Computed values

Within PBEsol, ZrNbRuC (P-6m2) is found to have a density of states within about 0.2 eV of the Fermi level of 0.607 states/eV per atom, a shear modulus (Hill average) of 84.77 GPa, a Young's modulus (Hill average) of 225.6 GPa, an elastic constant C11 of 360.5 GPa, an elastic constant C12 of 137.5 GPa and an elastic constant C13 of 150.4 GPa. HfCoNiSi3 (R3m) (+1% biaxial strain in the (0001) plane, other dimensions held) was studied in HSE06, where its density of states within about 0.2 eV of the Fermi level equals 0.261 states/eV per atom, its energy relative to the unstrained cell equals 3.383 meV/atom and its mean in-plane stress, positive in tension equals 3.733 GPa. Ti2Ag (I4/mmm) was studied in LAK, where its density of states within about 0.2 eV of the Fermi level equals 0.596 states/eV per atom and its mean Fermi velocity equals 3.713 10⁵ m/s. Within r²SCAN+SOC, ScHfAu4 (P4/mmm) is found to have a density of states within about 0.2 eV of the Fermi level of 0.223 states/eV per atom. Within SCAN, Heusler MnCo2Si (biaxial ε∥ = +1.5%, (110) plane) is found to have a density of states within about 0.2 eV of the Fermi level of 0.290 states/eV per atom, a mean Fermi velocity of 5.467 10⁵ m/s, a spin polarisation near the Fermi level of 97.25 % and a largest spin moment on one atom of 3.161 μB. Measurements on unstrained MnCo2Si (L21, Fm-3m) find an ordered moment of 3.6 μB (for Mn). Within TM, Hf4AgCu (P4/mmm) is found to have a density of states within about 0.2 eV of the Fermi level of 0.504 states/eV per atom. ZrGe (zirconium monogermanide) (P6_3/mmc) was studied in r2SCAN, where its density of states within about 0.2 eV of the Fermi level equals 0.159 states/eV per atom, its mean Fermi velocity equals 5.263 10⁵ m/s, its Drude plasma energy (mean over directions) equals 2.763 eV, its Drude plasma energy (in the basal plane) equals 2.524 eV, its Drude plasma energy (along c) equals 3.187 eV and its resistivity times mean free path, ρλ (mean over directions) equals 42.90 10⁻¹⁶ Ω m². Within LDA, Sc3Pd2Au (P4/mmm) (on the lattice of Sc3Pd2Ni) is found to have a density of states within about 0.2 eV of the Fermi level of 0.727 states/eV per atom. Ag (Fm-3m) was studied in HSEsol, where its density of states within about 0.2 eV of the Fermi level equals 0.233 states/eV per atom and its mean Fermi velocity equals 16.21 10⁵ m/s. Within r2SCAN, HfPdCu (P4/nmm) is found to have a density of states within about 0.2 eV of the Fermi level of 0.289 states/eV per atom, a Drude plasma energy (mean over directions) of 4.276 eV, a Drude plasma energy (in the basal plane) of 4.553 eV, a Drude plasma energy (along c) of 3.660 eV, a resistivity times mean free path, ρλ (mean over directions) of 16.70 10⁻¹⁶ Ω m² and a resistivity times mean free path, ρλ (in the basal plane) of 14.68 10⁻¹⁶ Ω m². Within HSE06, PtPd6Cu (Fm-3m) is found to have a density of states within about 0.2 eV of the Fermi level of 1.184 states/eV per atom. Ti4C (I4_1/amd) (in the V4C lattice) was studied in vdW-DF3-opt2, where its density of states within about 0.2 eV of the Fermi level equals 0.951 states/eV per atom.